MnPd₄Bi [C2/m, #12] was studied in DFT (r2SCAN), where its plasma frequency equals 4.16 eV, its rms Fermi velocity equals 4.69 ×10⁵ m/s, its resistivity times mean free path equals 14.6 ×10⁻¹⁶ Ω m², its lowest plasma frequency equals 3.73 eV, its highest plasma frequency equals 4.85 eV and its resistivity times mean free path along best axis equals 11.2 ×10⁻¹⁶ Ω m².
K₂RaMnV₂O₈ [P3̄m1, #164] was studied in r²SCAN+U, where its site moments (Mn) equals 4.23 μB and its site moments (V) equals 0.07 μB.
Sc2Ta3C4 [C2/m] was studied in DFT (r2SCAN), where its states at Fermi level with spin-orbit coupling equals 0.31 per eV per atom and its cohesive energy with spin-orbit coupling equals 7.57 eV/atom.
La₂MgPt₄Zn₃ [P4̄m2, #115] was studied in DFT (r2SCAN), where its absorption of a small sphere in water (400 to 700 nm) equals 21 μm²/μm³ and its absorption of a small sphere in water (700 to 1350 nm) equals 5.4 μm²/μm³.